Calculated properties

When interstitial C at the coincidence interface of IrAl(110) with O-terminated α-quartz SiO2(0001) (one solute atom per 1.27 nm², matched at 10:6 surface cells, rotated by 0°, SiO2 strained by 1.4% and -0.6%) is calculated with RPBE (remark: not checked against measurements; an idealized interface, with no sites tried inside the SiO2; the partner has distorted), the segregation energy from an interstitial site in bulk IrAl (negative if bound) (most stable site) is -4.35 eV.